First-principles data

According to PET-OMat-S+D3(BJ) (machine-learned potential), As substituting for S (site 1 of 4) in SnPtS4 (P-3m1) (1 in 24) has an energy of substitution of 1.7 eV.